{"compound": "CoCuAl2", "space_group": "P4/mmm, No. 123", "method": "HSE06", "remark": "doubtful: it includes the strain energy of another functional's geometry", "E_form [eV per atom]": -0.27}
{"compound": "zinc-blende MgSe", "space_group": "F-43m", "method": "MACE-MPA-0+D3(BJ) (machine-learned potential)", "E_form [eV per atom]": -1.25, "lab value": "MgSe (phase not stated): formation enthalpy -272.9 kJ/mol"}